Formula	Symmetry	System	Theory	Result
NbH5	I4/m, tetragonal	-	PBE+rVV10L	computed energy gap 0.0 eV
GaBP2	P3m1, trigonal	+1% isotropic strain within the (0001) plane	DFT-LDA	V/N 16 Å³ per atom